Simulation summary

- SrZn<sub>2</sub>Al<sub>5</sub> (Immm): DFT-r2SCAN absolute value of the nuclear quadrupole coupling constant of zinc 3.93 MHz, frequency of the uppermost Zn NQR line 1.11 MHz
- Si7C (P-43m): DFT-r2SCAN colour parameter L* 66, a* value 0.00, CIELAB b* (+ yellow, − blue) -5, chroma (C*<sub>ab</sub>) 5
- C<sub>26</sub>H<sub>32</sub>N<sub>2</sub>O<sub>8</sub> (P-1): r2SCAN+rVV10 m*<sub>DOS</sub> (electrons) 6.4 m_e, effective conduction band density of states (300 K) 4.1e+20 per cm³, energy separation between the two lowest conduction bands 0.93 eV, effective hole mass 27 m_e, m<sub>h</sub>* (DOS) 16 m_e, effective density of states at the valence band edge at 300 K 1.6e+21 per cm³
- V2GeN (R-3m): DFT-r2SCAN formation enthalpy -0.79 eV per atom